Simulation summary

PBEsol predicts that cubic Nb2MoRu (space group Fm-3m) has a volume of 15.8 Å3/atom.
r2SCAN predicts that In2Ga2S2TeSe (space group Pm) (remark: doubtful: it relaxed to a cell whose proportions differ from the given one's by over 8%) has a volume of 26.7 Å3/atom.
HSE06 predicts that tetragonal Ti4Al3Ag (space group I4/mmm) has a volume of 16.2 Å3/atom.
GFN1-xTB (tight binding) predicts that rhombohedral SnSi3 (space group R3m) (biaxially strained by -1.6% in the (0001) plane) has a volume of 23.6 Å3/atom.